Compound & Space group & Method & Remark & Mixing enthalpy with respect to R3 Cu$_2$Ti$_3$TeP$_6$O$_{24}$ and R3 Ag$_2$Ti$_3$TeP$_6$O$_{24}$ [meV per atom] \\
\hline
CuAgTi$_3$TeP$_6$O$_{24}$ & R3 & MACE-MPA-0 (machine-learned potential) & doubtful: the cell and its end members may not have kept one structure & 2.292 \\